Calculated properties

1. cubic gallium monoarsenide, Pd atom occupying a Ga lattice site, net spin 2 μB at charge -1 and 1 μB at charge -2: r²SCAN (remark: the spin is unsure) mass-weighted displacement ΔQ between the charge states (-1/-2) 2.79 amu^½ Å, largest displacement of an atom between the charge states (-1/-2) 0.10 Å
2. Si vacancy near the SiO$_2$/Si(111) interface, 3.8 Å into the Si from interface 2, at a site bonded to 4 Si: HSE06 (remark: one site in one model; the defect moves or rebonds away from this site) net spin moment (charge state +2) 0.00 μB, shortest distance across the vacancy, Si-Si (charge state +2) 2.36 Å
3. amorphous InGaZnO_x (In/Ga/Zn molar ratio 3/1/2), O atom (neighbours In at 2.12 Å (which has 5 O), Zn at 2.15 Å (4 O), In at 2.17 Å (6 O), In at 2.29 Å (6 O)), defect-free, quenched sample 6, 1 eV broadening, energy scale calibrated to ZnO's measured peak: r2SCAN with half a core hole (remark: such values missed their lab check; a learned potential made the glass) onset of the O K-edge absorption (where the cross-section reaches 0.25 Mb) 531.35 eV, centroid of the O K-edge absorption (over 528 to 548 eV) 538.25 eV, peak energy of the O K-edge absorption (1st of 3 peaks) 533.2 eV, peak energy of the O K-edge absorption (2nd of 3 peaks) 539.1 eV, peak energy of the O K-edge absorption (3rd of 3 peaks) 546.7 eV
4. CH$_3$O adsorbed on Ru(10$\bar{1}$5) precovered with 1.2 dmbd per nm², 1.69 nm² cell, dmbd: 2,3-dimethylbutadiene: optB88-vdW//rev-vdW-DF2 (remark: the same calculation in rev-vdW-DF2 missed its lab check on clean surfaces) formation energy (against CH4(g), H2O(g) and H2(g)) -0.16 eV
5. vanadium aluminium carbide (V$_2$AlC) (P6$_3$/mmc), interstitial Na ($\mathrm{Na_{i}}$) diffusion: r²SCAN magnetic moment of Na (in the lowest state) 0 μB, relaxation volume (in the lowest state) 19.4 Å³, shortest Na-Al distance (in the lowest state) 2.19 Å, shortest Na-V distance (in the lowest state) 2.48 Å
6. cluster of 5 Fe atoms on α-cristobalite SiO$_2$(101) with 4.9 surface F per nm², lowest form found, unreacted with the surface: PBEsol (remark: the same calculation in r2SCAN+rVV10 missed its lab check; rests on an intact structure that is metastable against reacting with the surface) binding energy per atom against isolated adatoms (positive if bound) 2.93 eV, energy to detach one atom as an isolated adatom 3.79 eV, energy per atom relative to the bulk metal 2.64 eV, binding energy per atom against free atoms (positive if bound) 3.02 eV, energy to split into adsorbed clusters of 3 and 2 atoms 4.24 eV
7. pristine Rh(111), ordered monolayer of the phosphonic acid C10H6F17O3P (R-PO(OH)2 → RPO3H* + ½ H2, R = 1H,1H,2H,2H-perfluorodecyl): BEEF-vdW on rev-vdW-DF2 geometries (remark: not checked against measurements; a small difference, which magnifies errors) reaction energy per added molecule (on going from 2.30 to 2.68 per nm², negative if favourable) -3.2 eV, reaction energy per added molecule (on going from 2.68 to 3.22 per nm², negative if favourable) -1.8 eV
8. amorphous InGaZnO$_4$ with 6.9 OH/nm², reaction O-H* + O-Ta(NtBu)(NEt2)2* → (O)2Ta(NtBu)(NEt2)* + HNEt2 (later ligand exchange; following O-H* + Ta(NtBu)(NEt2)3 → O-Ta(NtBu)(NEt2)2* + HNEt2; the grafted Ta is bonded to two O of the surface), 1.16 nm² cell: r2SCAN+rVV10 (remark: one patch of a glass that a learned potential made) zero-point correction to the activation barrier -0.09 eV, zero-point correction to the reaction energy (to the separated products) 0.02 eV
9. product complex of the gas-phase abstraction Co(tmeda)Cl2 + NH2 → Co(CH3N(CH3)CH2CHN(CH3)CH3)Cl2 + NH3, triplet; tmeda: tetramethylethylenediamine: PBE0-D3(BJ)//ωB97X-D3(BJ) (remark: not checked against measurements; spin-contaminated) enthalpy at 298 K relative to the separated reactants -126.8 kJ/mol
10. organosilicate glass (SiCOH) with 25% of the bridging O atoms replaced by CH$_2$ (Si$_{32}$C$_{16}$O$_{48}$H$_{32}$ supercell), reaction Si-O + H2S → Si-SH + H-O of one molecule with one Si-O bond, at one 1.62 Å bond picked for a low product, with the attacked Si bonded to 4 O, and the leaving O to 2 Si at an angle of 131° to the bond: r2SCAN+rVV10 (remark: this method missed its lab check on reaction energies; the glass is a bond-switching model) free energy of reaction (each gas at 1 bar, 25 °C) 0.92 eV, free energy of reaction (each gas at 1 bar, 400 °C) 1.50 eV, free energy of reaction (each gas at 1 bar, 900 °C) 2.23 eV
11. TiN/o-ZrO$_2$/TiN stack in short circuit ((001)-oriented Pca2_1 film, Ti-terminated (111) electrodes), 8 cation planes thick, rock-salt TiN strained to fit the film, abrupt single-domain model, polarization counted from cubic fluorite, with 1/2 O added for each outermost cation at its top interface, polarized toward the top interface, planes counted from the interface that the polarization points away from: r2SCAN+rVV10 (remark: not checked against measurements) mean cation Bader charge in cation plane 7 2.54 e, mean cation Bader charge in cation plane 8 2.29 e
12. alpha-gallium mononitride, Li-Zn pair ($\mathrm{Li_{Ga}}$–$\mathrm{Zn_{Ga}}$), net spin 1 μB at charge -2 and 0 μB at charge -3: DD-r2SCAN (remark: the pair isn't bound at some charges; such values missed their lab check) relaxation energy (charge -2, from the geometry of charge -3) 0.66 eV, Huang Rhys factor (charge -2, from the geometry of charge -3) 16, effective phonon energy (charge -2, along the -2/-3 configuration coordinate) 37 meV, relaxation energy (charge -3, from the geometry of charge -2) 0.76 eV, Huang Rhys factor (charge -3, from the geometry of charge -2) 16, effective phonon energy (charge -3, along the -2/-3 configuration coordinate) 43 meV
13. BaZrO$_3$ perovskite with combined Bi_Ba and K_Ba substitution (1 and 1 per 8 f.u.), lowest arrangement found, stress-free, space group Pm, pseudocubic axes a ≤ b ≤ c: PBEsol (remark: not checked against measurements) lattice constant a 4.151 Å, lattice constant b 4.179 Å, lattice constant c 4.190 Å, volume per formula unit 72.68 Å³, mean bond angle at the anions that join octahedra 170.0 degrees, largest deviation of a cell angle from 90° 0.3 degrees
14. Si$_3$H$_8$ adsorbed on the CH$_3$O-precovered Si-terminated NbSi$_2$(10$\bar{1}$2) surface (7.8 CH$_3$O/nm²), 1.53 nm² cell: rev-vdW-DF2 (remark: this method missed its lab check on clean surfaces; the surface itself rearranges; an adsorbed state may be short-lived; it may split as it lands) adsorption energy (negative if bound) -0.36 eV
15. Ga$_7$AlAs$_8$ (F$\bar{4}$3m), Bi atom occupying a Ga lattice site, an ordered alloy, on the 4a site with 4 As neighbours at a mean 2.46 Å: r²SCAN distance from the Bi atom to its nearest neighbour, As (charge 0) 2.77 Å, displacement of the Bi atom from the lattice site (charge 0) 0.28 Å
16. TS for N penetration into the Al/Rh-terminated RhAl(110) surface, the most weakly bound atom of an adsorbed layer of 5.3 N atoms/nm² (4 per cell), with the others left on the surface, between its most stable site on the surface and that up to 2.15 Å deep: rev-vdW-DF2 (remark: the highest saddle may be that of a move along the surface) largest displacement of a host atom (in the cell, from all its N atoms together) 0.65 Å, strain energy of the host lattice (in the cell, from all its N atoms together) 1.69 eV
17. dinickel silicide (Ni$_2$Si) (Pnma), Ru atom occupying a Ni lattice site, the lowest of the inequivalent sites: PBEsol on r2SCAN geometries (remark: not checked against measurements) solution energy (against bulk Ru and bulk Ni) 0.22 eV
18. Nb_W defect 5.1 Å beneath the Si-terminated surface of tetragonal WSi$_2$(112): RPBE on rescaled rev-vdW-DF2 geometries (remark: the same calculation in rev-vdW-DF2 missed its lab check on pure metals) substitution energy (Nb taken from solid Nb, W returned to solid W) -0.32 eV
19. single oxygen vacancy co-decorated with H and F near the amorphous SiO$_2$/amorphous InGaZnO$_4$ heterointerface, 1.6 Å into the amorphous SiO2 from interface 1: HISS (remark: one site in one model; includes a wider rearrangement of the stack; not checked against measurements) binding energy (positive if bound) relative to a free H atom and a free F atom (charge +2 before and after) 8.70 eV, binding energy (positive if bound) relative to a free H atom and a free F atom (Fermi level at the VBM of amorphous InGaZnO4) 8.70 eV, binding energy (positive if bound) relative to a free H atom and a free F atom (Fermi level at mid-gap of amorphous InGaZnO4) 8.70 eV, binding energy (positive if bound) relative to a free H atom and a free F atom (Fermi level at the CBM of amorphous InGaZnO4) 8.70 eV
20. interstitial C atom in the subsurface layers of the Ni/Si-terminated NiSi(010) slab, axes b < a < c, 1.7 C atoms/nm², most stable site 2.15 to 4.3 Å deep: rev-vdW-DF2 (remark: metastable, as a structure with a displaced host atom lies lower) height of C above the clean surface's top atoms -2.92 Å, distance from C to the nearest Si 1.85 Å, distance from C to the nearest Ni 1.94 Å, Bader charge of C -1.93 e
21. amorphous In-Ga-Zn oxide (In:Ga:Zn = 3:2:1), Zn atom (with a share of the trapped electrons; neighbours O at 1.97, 1.99 and 2.21 Å; nearest metal Ga at 2.34 Å; 2.04 Å from the defect) at an O vacancy (charge 0; the missing O was bonded to 1 In, 1 Ga and 2 Zn; nearest metals Ga at 1.7 Å, Zn at 2.0 Å, In at 2.4 Å, Zn at 2.5 Å and Ga at 3.2 Å): LAK ΔSCF on r2SCAN geometries (remark: not checked against measurements; a learned potential made the glass) core-level Zn 2p binding-energy shift (relative to its element's mean in the defect-free film) -0.05 eV
22. RuTi (Pm-3m), interstitial O, under 1 bar each of H2O and H2, if no compound forms: r²SCAN (remark: not checked against measurements) log10 of the solubility in O atoms per host atom (100 °C) -11.8, log10 of the solubility in O atoms per host atom (400 °C) -7.3, log10 of the solubility in O atoms per host atom (800 °C) -5.1
23. acac-covered Al-terminated Ni$_2$Al$_3$(10$\bar{1}$1) surface, 1.21 nm² cell, acac: acetylacetonate: RPBE//rev-vdW-DF2 (remark: not checked against measurements; a forced packing, past saturation) mean formation energy per adsorbate (4.1 per nm², against CH4(g), H2O(g) and H2(g)) 5.89 eV
24. co-substituted layered hexagonal AlN (no buckling allowed) with Ti at a cation fraction of 2.08% and C at an anion fraction of 2.08%, stress-free, one quasi-random Al47TiCN47 cell: LDA (remark: not checked against measurements) lattice constant a 3.282 Å, lattice constant c 4.112 Å
25. interstitial O near the interface of amorphous La2O3 on amorphous SiO2, 1.8 Å into the amorphous La2O3 from interface 1, bonded to 4 La at charge +2, bonded to 4 La at charge -2: TASK (remark: one site in one model; the defect moves or rebonds away from this site; not converged with the cell's size; its depth differs with its charge; the same calculation in HSE06 missed its lab check) effective correlation energy U (charge +1) -0.83 eV
26. silicon-rich hydrogenated amorphous silicon nitride (SiN:H) with 13% H (modelled as Si52N56H16), reaction Si-Si + HCl → Si-Cl + H-Si of one molecule with one Si-Si bond, lowest found in a search over such bonds: PBE0-D3(BJ) on r2SCAN+rVV10 geometries (remark: the same calculation in r2SCAN+rVV10 missed its lab check on reaction energies; the glass is a bond-switching model) reaction energy (from the free gas and the empty glass, negative if favourable) -1.13 eV
27. otherwise adsorbate-free AlN(10$\bar{1}$0) surface, reaction NH2* + H* → NH* + H2(g) (elimination from an adsorbed fragment; the group's H leaves with the other site's H) at two bonded surface atoms (Al-NH2 and N-H), 1.23 nm² cell: rev-vdW-DF2//r2SCAN+rVV10 (remark: not checked against measurements; other bonds change too; the path's product lies well above the lowest; the surface rearranged as it relaxed) desorption energy of the gaseous product 0.09 eV
28. hydroxylated β-Ga$_2$O$_3$(010) (5.8 terminal OH/nm², 5.8 bridging OH/nm²), Mo atom (in F6Mo; bonded to 6 F, and to O of the surface) of reacted MoF6 (split into F5MoO (with O from the slab, on Ga) and F (on Ga)), coverage 0.73 per nm²: HSE06 ΔSCF on r2SCAN+rVV10 geometries (remark: its lab check passed, but had no case like this; its calibration, in a metal, may not carry over; other products may be lower; less sure, as electrons probably drifted into a level that the hole pulls down; functionals disagree widely; less sure for a transition metal in a compound) core-level Mo 3d5/2 binding energy (from the vacuum level of the adsorbate-free surface, calibrated to one measured line) 240.40 eV
29. monoclinic HfO2 (P21/c), La on Hf's site next to Ta on Hf's site, in its lowest form at each charge: DD-r2SCAN (remark: not checked against measurements) relaxation volume (charge -1, Fermi level at the valence band top) 12.7 Å³, relaxation volume (charge -1, Fermi level at the conduction band bottom) 11.5 Å³
30. m-ZrO$_2$($\bar{1}$11) fluorinated to 18.0 F per nm², reaction Zr(NH2)2* + F* + NH3(g) → Zr(NH2)3* + HF(g) at a top Zr atom (originally bonded to 6 F; already out on the surface, 6.4 Å from its lattice site), in a rebuilt form of the surface, 1.33 nm² cell: ωB97M-V//r2SCAN+rVV10 (remark: not checked against measurements; a state may be metastable; includes a rearrangement of the surface; the surface has many rebuilt forms, and lower ones may exist; the surface is metastable, as it has a lower form) reaction energy of the ligand's uptake 0.24 eV
31. the aqueous cleavage of the Si-N bond of Si(NH2)3-NH2 (a cluster model of silicon nitride) by acid hydrolysis with H3O⁺, 6 further explicit waters, etchant at 1 mol/L, associative path: ωB97M-V/C-PCM//B3LYP-D4 (remark: this method missed its lab check) Gibbs energy of the product complex relative to the separated reactants (25 °C) -147.6 kJ/mol
32. a bilayer of SnSSe (S-Sn-Se from the bottom) on ZrSe2 midway between AbC AcB and AbC BaC stacking, sites lettered from the bottom, anions in capitals, strained to a common lattice: LDA (remark: not checked against measurements; rough, as the gap is nearly or fully closed) energy relative to AbC AcB stacking 26.23 meV per unit cell, interlayer spacing between the facing atomic planes 2.931 Å, electrostatic potential step (vacuum above minus below) 220.4 mV